Cs2P2Sn (C2/c)
functional: r²SCAN+rVV10
maximum acousto-optic figure of merit M2 for longitudinal waves: 130.78 10⁻¹⁵ s³/kg
highest value of the Brillouin figure n⁷p²/(ρv): 1053.3 10⁻⁹ m² s/kg

ordered Cs2Sn0.5Si0.5P2 (C2)
functional: r²SCAN+rVV10
maximum acousto-optic figure of merit M2 for longitudinal waves: 106.6 10⁻¹⁵ s³/kg
highest value of the Brillouin figure n⁷p²/(ρv): 1097.8 10⁻⁹ m² s/kg